| Formula | Case | Method | Remark | net Al growth per cycle at 100 °C [atoms/nm²] | net Zr growth per cycle at 100 °C [atoms/nm²] | net Al growth per cycle at 300 °C [atoms/nm²] | net Zr growth per cycle at 300 °C [atoms/nm²] |
|---|---|---|---|---|---|---|---|
| thermal ALD of ZrAl3 on Al-terminated D023-ZrAl3(110) from Zr(N(CH3)2)3Cp, then Al(CH3)2Cl, then H2 | doses: 10 Pa for 2 s then 100 Pa for 10 s then 100 Pa for 10 s, with 5 s purges | a mean-field microkinetic model on rev-vdW-DF2 (worse than guessing on published processes) | this model missed its lab check; the model has no sink for the precursor's carbon, so any that stays limits growth; no growth of ZrAl3, with solid ZrC favoured; that may be false, as this functional puts deposition too far uphill | 0.00 | 0.00 | -0.22 | -0.073 |